Q: What does hybrid DFT (HSE06) give for substitutional Hf on the Se site in freestanding 2H-MoSe₂ monolayer?
A: The most stable charge state for EF at midgap is 0.00 e, the highest accessible stable charge state q is 1 e and the minimum stable defect charge q_min is 0.00 e.

Q: What does dielectric-dependent range-separated hybrid r2SCAN give for free-standing monolayer 2H-WS₂ with Te replacing S next to a vacancy of S in the opposite S plane?
A: The most stable charge state for EF at midgap is 0.00 e, the highest accessible stable charge state q is 0.00 e and the minimum stable defect charge q_min is -1 e.